According to BEEF-vdW, a (11-20)-oriented surface of Zr4GeC2As (P-6m2, #187) (8.4 Å thick film) has a workfunction of 3.76 eV.
At the MVS level, the (101) surface of TaRh (P4/mmm) (13.7 Å film) shows a workfunction of 4.45 eV.
According to HSE06, a (10-10) slab of TiCu2 (approximately 7 Å thick, with Ag on the outermost Cu sites) has a workfunction of 4.57 eV.
At the vdW-DF2 level, a (1 1 0)-oriented surface of Ti8Zn (I4/mmm, #139) (12.2 Å thick film) shows a workfunction of 4.35 eV.
At the HSE06 level, a (1 1 0)-oriented surface of CaLa4Ag5 (P4/mmm, #123) (7.8 Å thick film) shows a workfunction of 2.90 eV.
At the LDA level, a (110) slab of Sc2PtPd (approximately 9 Å thick, with Ni on the outermost Pd sites) shows a workfunction of 3.77 eV.
According to r²SCAN+SOC, a (11-20)-oriented surface of Sc2ZrN2 (R-3m, #166) (6.4 Å thick film) has a workfunction of 3.02 eV.
According to HSEsol, a (1 0 1)-oriented surface of Y5AuCu4 (P4/mmm, #123) (10.2 Å thick film) has a workfunction of 3.46 eV.